compound & space group & system & method & remark & result \\
\hline
monoclinic C1 Hf2 N2 Zr1 & #5 & +2.4% isotropic strain within the (001) plane & SevenNet-0 (machine-learned potential) & - & strain energy 15.65 meV per atom; mean biaxial stress (tension positive) 8.360 GPa \\
TiSnS4 & I-4 & +3% uniaxial strain along [001], other dimensions held & PBEsol & - & strain energy 2.890 meV per atom; tension-positive uniaxial stress 1.209 GPa \\
monoclinic O6 Sn1 Ti2 & #5 & +0.5% isotropic strain within the (001) plane & PBEsol & - & strain energy 0.072 meV per atom; mean biaxial stress (tension positive) 0.098 GPa \\
InTl2GaSe4 & P2/m & +0.5% biaxial strain in the (001) plane & PBEsol & - & strain energy 0.252 meV per atom; mean biaxial stress (tension positive) 0.444 GPa \\
trigonal In2 P3 Tl1 & #156 & uniaxial [1$\bar{1}$00] strain of +4.5%, laterally clamped & SevenNet-l3i5 (machine-learned potential) & - & strain energy 14.63 meV per atom; tension-positive uniaxial stress 3.727 GPa \\
monoclinic ordered GaP$_{0.125}$As$_{0.875}$ & #8 & sheared by +5.4% between the [001] and [010] axes & GFN1-xTB (tight binding) & - & strain energy 7.010 meV per atom; τ$_{shear}$ 1.770 GPa \\
trigonal As1 Ga1 P1 Tl1 & #156 & +1% strain applied along the [0001] axis & MACE-MPA-0 (machine-learned potential) & - & strain energy 0.651 meV per atom; tension-positive uniaxial stress 0.813 GPa \\
Sr4Ti3O10 & I4/mmm & -0.8% uniaxial strain along [100] & PET-OMat-S (machine-learned potential) & - & strain energy 0.643 meV per atom; tension-positive uniaxial stress -1.969 GPa \\
In4Se3S & - & sheet, +2% biaxial strain in its plane & PBE & - & strain energy 5.347 meV per atom; mean in-plane 2D stress (positive = tensile) 1.188 N/m \\
BaPbSr2Hf4O12 & I4/mmm & +1% biaxial strain in the (001) plane, other dimensions held & r²SCAN & - & strain energy 3.548 meV per atom; mean biaxial stress (tension positive) 4.260 GPa \\
trigonal Ag1 Al1 Cu1 & #156 & -1.2% strain applied along the [0001] axis & PBEsol & doubtful & strain energy 1.070 meV per atom \\
B2 NiAl & Pm-3m & -0.75% biaxial strain in the (111) plane & PET-MAD-S 1.6 (machine-learned potential) & - & strain energy 1.541 meV per atom; mean biaxial stress (tension positive) -2.808 GPa \\
In7GaAs8 & Pm & -0.75% biaxial strain in the (001) plane & LDA & - & strain energy 1.254 meV per atom; mean biaxial stress (tension positive) -0.970 GPa \\
Ba2ZrS4 & I4/mmm & +1% biaxial strain in the (001) plane, other dimensions held & PBEsol & - & strain energy 2.394 meV per atom; mean biaxial stress (tension positive) 1.439 GPa \\
orthorhombic Mn1 Nb1 Zr1 & #74 & uniaxial [001] strain of +1.6%, laterally clamped & SevenNet-0 (machine-learned potential) & doubtful: it relaxed to a cell whose proportions differ from the given one's by over 8% & strain energy 2.049 meV per atom; tension-positive uniaxial stress 2.318 GPa \\
trigonal C2 Si1 Ti1 & #156 & uniaxial [1$\bar{1}$00] strain of -2.4%, laterally clamped & r²SCAN & doubtful: it includes the strain energy of another functional's geometry & strain energy 4.469 meV per atom \\
orthorhombic ordered Hf$_{0.5}$Ti$_{0.5}$Si & #26 & -0.75% isotropic strain within the (001) plane & CHGNet 0.3.0 (machine-learned potential) & - & strain energy 0.610 meV per atom; mean biaxial stress (tension positive) -0.900 GPa \\
rhombohedral ordered Cd$_{0.25}$Zn$_{0.75}$O & #160 & (0001) biaxial strain, ε$_{∥}$ = +1.5%, ε$_{⊥}$ = 0 & MACE-MPA-0+D3(BJ) (machine-learned potential) & - & strain energy 4.686 meV per atom; mean biaxial stress (tension positive) 3.686 GPa \\
In3Ga2P2As3 & R3m & -0.5% biaxial strain in the (0001) plane & r²SCAN & - & strain energy 0.576 meV per atom; mean biaxial stress (tension positive) -0.725 GPa \\
ordered Zr$_{0.5}$Ti$_{0.5}$SnS$_{4}$ & - & ultrathin sheet, +0.75% equibiaxial in-plane strain & PET-OMat-S (machine-learned potential) & - & strain energy 1.043 meV per atom; mean in-plane 2D stress (positive = tensile) 0.569 N/m \\
monoclinic Be3 Cd1 O4 & #6 & +1.5% isotropic strain within the (001) plane & PBEsol & - & strain energy 3.335 meV per atom; mean biaxial stress (tension positive) 3.938 GPa \\
trigonal Mo1 Ru3 & #156 & +2% strain applied along the [0001] axis & PET-OMAD-S (machine-learned potential) & - & strain energy 7.034 meV per atom; tension-positive uniaxial stress 8.226 GPa \\
willemite-II Si$_{3}$N$_{4}$ & #220 & -2% isotropic strain within the (001) plane & LDA & - & strain energy 8.390 meV per atom; mean biaxial stress (tension positive) -7.023 GPa \\
monoclinic ordered Ta$_{0.5}$Nb$_{0.5}$P & #7 & (001) biaxial strain, ε$_{∥}$ = +1.5%, ε$_{⊥}$ = 0 & LDA & - & strain energy 11.06 meV per atom; mean biaxial stress (tension positive) 7.750 GPa \\